Compound	Space group	System	Functional	Difference between the largest and the smallest expansion along the cell's axes, from 300 K to 800 K, in dynamics under a universal potential [10⁻⁶/K]
intermetallic CoNi14In7	Amm2	temperature: 800	PET-OMat	3.1